* PoAlGaS4 (I-4): DFT (PBEsol) mean atomic volume 23 Å³/atom
* Mo4CaBaO8 (Amm2, orthorhombic), uniaxially strained by +3.6% along [001]: DFT (PBEsol) lowest zone-center optical phonon frequency (negative if imaginary) 83.62 cm-1